We ran DFT-PBE on a (101)-oriented surface of Zr-Cu-Hg compound Zr4CuHg (#123) (6.2 Å thick) and found that its mean nearest-neighbor separation is 2.905 Å, its film thickness (nucleus to nucleus) is 5.334 Å and its shortest interatomic contact is 2.784 Å.
When the Ti-Mn-Os compound Ti2MnOs (#225) is calculated with DFT (LDA), the mean density of states in a window of roughly ±0.4 eV centred on E_F is 0.736 states/eV per atom.